C26H24Br2CuN4O8 (P-1) by r2SCAN+rVV10 -> shortest C–Br bond length 1.90 Å, shortest N–Cu bond length 1.98 Å
C12H32CaO19 (C2) by r2SCAN+rVV10 -> m*_DOS (electrons) 6.3 m₀, Nc at 300 K 4e+20 cm⁻³, energy separation to the next conduction band 0.09 eV, effective mass of a hole (m*h) 13 m₀, density-of-states mass md* for holes 15 m₀, VB effective density of states at 300 K 1.5e+21 cm⁻³
KTlBeCl4 (P2_1/m) by HSE -> theoretical minimum direct energy gap 5.80 eV, theoretical band gap with SOC 5.32 eV, theoretical SOC-corrected minimum direct gap 5.32 eV
Cr8Fe (I4/mmm) by r²SCAN -> elastic constant C11 306 GPa, elastic constant C12 27.6 GPa, elastic constant C13 23.5 GPa, elastic constant C33 295 GPa, elastic constant C44 112 GPa, elastic constant C66 113 GPa
KCuPaS4 (P2_1/m) by r²SCAN -> DOS at the Fermi level (SOC included) 0.12 per eV per atom
Sc2IrGa3 (Fmmm) by r²SCAN -> interband contribution to ε2 at 0.5 eV 47, interband contribution to ε2 at 0.75 eV 34, interband contribution to ε2 at 1 eV 26, interband contribution to ε2 at 1.25 eV 24, interband contribution to ε2 at 1.5 eV 22, interband contribution to ε2 at 2 eV 23
Cu3GeBr2F6 (C2/m) by r2SCAN+U -> density of states at the Fermi energy 0.19 per eV per atom
MnFePt14 (Amm2) by r²SCAN -> average Bader charge of Mn 1.06 e, average Bader charge of Fe 0.95 e, average Bader charge of Pt -0.14 e
Ti6C2O3N (C2/m) by r²SCAN (remark: metallic, and in good metals electrons carry most of the heat) -> ratio of bulk modulus to shear modulus 1.68, longitudinal acoustic velocity 9.13 km/s, transverse acoustic velocity 5.26 km/s, average sound velocity 5.84 km/s, Debye characteristic temperature 810 K, amorphous limit of the lattice thermal conductivity 2.4 W/(m K)
SrLaGe3 (Cmcm) by r²SCAN -> C_abs/V of a small sphere in water (400–700 nm) 16 μm²/μm³, C_abs/V of a small sphere in water (700–1350 nm) 6.8 μm²/μm³
C11H13ClN2O2 (P2_1) by HSE -> theoretical band gap Eg 4.17 eV
Cu5MgCl12 (C2/m) by r2SCAN+U+rVV10 -> principal EFG component Vzz at the Mg site 2.07 ×10²¹ V/m², ηQ(Mg) 0.13, magnitude of the Mg quadrupole coupling constant 9.98 MHz, highest Mg NQR frequency 2.98 MHz
CrSeS (P-3m1) by r2SCAN+rVV10 -> m*_DOS (electrons) 5.3 m₀, Nc at 300 K 3.1e+20 cm⁻³, gap to the next-higher conduction band in the same spin channel 0.00 eV, effective mass of a hole (m*h) 1.6 m₀, density-of-states mass md* for holes 3.2 m₀, VB effective density of states at 300 K 1.4e+20 cm⁻³
Rb2ReBr5F (I4mm) by r2SCAN+rVV10 -> total magnetic moment per atom 0.00 Bohr magnetons per atom
MgIrPtAl (F-43m) by r²SCAN -> DOS at the Fermi level (SOC included) 0.31 per eV per atom, cohesive energy with SOC 5.05 eV per atom
CsZnGaF6 (Imma) by r²SCAN -> electron occupation of the 4p subshell per gallium atom 0.6, centre of gravity of the occupied Ga 4p states with respect to the top of the valence band -4.66 eV, electron occupation of the 2p subshell per fluorine atom 5.7, centre of gravity of the occupied F 2p states with respect to the top of the valence band -3.00 eV
V2Ni8As (C2/m) by r²SCAN -> magnitude of the As quadrupole coupling constant 32.4 MHz, highest As NQR frequency 16.2 MHz
CaAg2GeSe4 (Pmn2_1) by r2SCAN+rVV10 -> average Bader volume per Ag atom 24.0 Å³, average Bader volume per Ca atom 16.2 Å³, average Bader volume per Ge atom 15.6 Å³, average Bader volume per Se atom 33.8 Å³
GdPSe2S2 (P-1), Mössbauer hyperfine parameters of 155Gd by r2SCAN+rVV10 -> Gd IS (vs. SmPd3 source) 0.56 mm/s, Gd Mössbauer quadrupole coupling constant e²qQ -3.33 mm/s, principal EFG component Vzz at the Gd site -7.57 ×10²¹ V/m², ηQ(Gd) 0.77
Sc2RhAu (P4/mmm) by r²SCAN -> electron occupation of the 3d subshell per scandium atom 1.8, scandium 3d band centre (filled states only, Fermi level at zero) -2.61 eV, electron occupation of the 4d subshell per rhodium atom 8.4, rhodium 4d band centre (filled states only, Fermi level at zero) -2.95 eV, electron occupation of the 5d subshell per gold atom 9.6, gold 5d band centre (filled states only, Fermi level at zero) -5.31 eV
Hg5N4 (C2/m) by r2SCAN+rVV10 -> average Bader charge of Hg 0.03 e, average Bader charge of N -0.03 e
K2Ag4Se3 (C2/m) by r²SCAN -> compression modulus 33 GPa
CaYMgIn (F-43m) by r²SCAN -> compression modulus 44 GPa
K8Sb2Te (Immm) by r2SCAN+rVV10 -> electron occupation of the 3p subshell per potassium atom 6.0, centre of gravity of the occupied K 3p states with respect to the top of the valence band -14.90 eV, electron occupation of the 5s subshell per antimony atom 1.8, centre of gravity of the occupied Sb 5s states with respect to the top of the valence band -7.27 eV, electron occupation of the 5p subshell per antimony atom 4.8, centre of gravity of the occupied Sb 5p states with respect to the top of the valence band -0.38 eV
Na2Co5Mo4O16Cl4 (P-1) by r2SCAN+U shifted to the HSE06 gap -> refractive index in the long-wavelength limit 1.99, high-frequency dielectric constant ε∞ 3.97, 589 nm refractive index 2.05, long-wavelength refractive-index anisotropy 0.006, optical anisotropy Δn (589 nm) 0.004, constringence 21
Pd4Cu7Au (P-3m1) by r²SCAN -> electron occupation of the 4d subshell per palladium atom 9.5, palladium 4d band centre (filled states only, Fermi level at zero) -2.72 eV, electron occupation of the 3d subshell per copper atom 9.8, copper 3d band centre (filled states only, Fermi level at zero) -2.44 eV, electron occupation of the 5d subshell per gold atom 9.7, gold 5d band centre (filled states only, Fermi level at zero) -4.79 eV
Sr2PtAs2 (C2/m) by r2SCAN+rVV10 -> ρλ along the worst axis 301 ×10⁻¹⁶ Ω m²
C14H16O2 (P2_1) by r2SCAN+rVV10 -> electron m* (∥ b) 4.2 m₀, electron effective mass me* at 7° to [10−1] 11 m₀
WAl5 (R-3c) by r²SCAN -> average Bader volume per W atom 33.5 Å³, average Bader volume per Al atom 11.4 Å³
Mg3Pd2AuGa3 (P-62m) by r²SCAN -> shortest Pd–Ga bond length 2.60 Å, shortest Au–Ga bond length 2.71 Å, shortest Mg–Pd bond length 2.81 Å
C11H16O5 (P-1) by r2SCAN+rVV10 -> shortest H–O bond length 1.02 Å, shortest C–H bond length 1.09 Å, shortest C–O bond length 1.21 Å
CsAg2CeF8 (I422) by HSE -> theoretical band gap in one spin channel 3.02 eV